Computed values

compound; space group; system; method; theoretical band gap [eV]; measured
ordered Ga₀.₂₅Al₀.₇₅P; P4̄3m, #215; -; HSE06; 2.3; -
AlAsO₃; R3̄, #148; -; HSE06; 5.1; -
LiAlTe₂; I4̄2d, #122; -; an optimally tuned hybrid with spin-orbit coupling; 3.5; -
BiAl(BO₃)₂; R3̄, #148; -; HSE06; 5.6; -
KNa₃Al₄S₆; C2/m, #12; -; HSE06; 3.0; -
ordered ZnSe₀.₇₅S₀.₂₅; R3m, #160; -; HSE06; 2.5; -
2H-LaBr2; P63/mmc; -; r2SCAN+rVV10; 0.9; -
CdBe₄Te₅; I4̄m2, #119; start: r²SCAN; GW (G0W0@r2SCAN); 2.9; -
CaWO4; I41/a; -; DD-r2SCANH with spin-orbit coupling; 7.2; -
CaCu3Ti4O12; Im-3; -; PBEsol; 0.4; band gap = 1.27 eV (indirect)
AlSiCN; P3m1; -; HSE06; 4.1; -
NiSn₇Ge₁₆O₄₈; C2, #5; -; HSEsol; 2.7; -